Computed values

Q: What does r²SCAN give for the rhombohedral RhCo (10$\bar{1}$1) surface in R$\bar{3}$m, #166 (9.0 Å film)?
A: The DOS within ~0.2 eV of E$_F$ is 1.179 states/eV per atom, the spin polarization P close to the Fermi level is -30.74 % and the highest spin moment of any atom is 2.164 Bohr magnetons.

Task: estimate the GGA-PBEsol result for orthorhombic Cd$_2$Ag$_2$AsPO$_8$ in Amm2, #38.
Answer: V/N 12.9 Å3/atom

Task: estimate the PET-OMat-S+D3(BJ) (machine-learned potential) result for monoclinic HfZr$_2$S$_4$Se$_2$ in Cm, #8.
Answer: V/N 22.7 Å3/atom

Task: estimate the r2SCAN+rVV10 result for the tetragonal TiNi$_2$AuZn$_2$ (110) surface in P4mm, #99 (8.4 Å film).
Answer: magnetization M 0.05 μ_B/atom